First-principles data

Task: estimate the SevenNet-l3i5 (machine-learned potential) result for CuNi3Sn2 in No. 191.
Answer: E_form -0.07 eV/atom